First-principles data

monoclinic O₂Zr [P2₁/c, monoclinic], substitutional chlorine on the oxygen site, charge +2, spin 1/2, on the O site with 3 Zr at a mean 2.09 Å, about C1 symmetry, nucleus: Zr with 7 O at 2.05 to 2.31 Å, 2.15 Å from the atom with the most spin; r²SCAN on HSE06 geometries (remark: this charge is never the stable one; the isotropic part is numerically unsure by about 3 MHz; the isotropic part lacks core polarization; in a test radical the isotropic part was over 25% off the all-electron value); ⁹¹Zr Fermi contact term A_iso: 10.0 MHz
HfO₄Zr [Pc, monoclinic], substitutional carbon on the oxygen site complexed with the oxygen vacancy, polar orthorhombic phase, Hf and Zr in alternate (001) planes, charge +1, spin 1/2, on the O site with 2 Hf and 2 Zr at a mean 2.19 Å and the O site with 2 Hf and 2 Zr at a mean 2.19 Å, about C1 symmetry, nucleus: Zr with 6 O at 2.06 to 2.28 Å and 1 C at 2.32 Å, 2.32 Å from the atom with the most spin; PBEsol on HSE06 geometries (remark: this charge is never the stable one; the isotropic part is numerically unsure by about 3 MHz; the isotropic part lacks core polarization); ⁹¹Zr Fermi contact term A_iso: -39.5 MHz